Simulation summary

- SrSbAsO6 (P312, No. 149): DFT (r2SCAN) effective mass of electrons 0.43 m₀
- WPd2 (Immm, No. 71): SevenNet-0 (machine-learned potential) (remark: without LO-TO splitting) highest optical phonon frequency at Γ 181 cm-1